First-principles data

Crystal  Symmetry  System  Theory  Result
BaCoGa6(210) surface  #123  no spin  GGA-PBEsol  surface energy 0.95 J m-2
Ba6Pt5Te16  C2/m  -  r²SCAN  mean atomic volume 34.9 Å^3/atom
Pb5Bi21MnThTe20Se4S4  #8  -  r2SCAN+rVV10  computed electronic band gap 0.00 eV
LiTiTa3N5(112) surface  #63  -  r²SCAN  surface energy 2.34 J m-2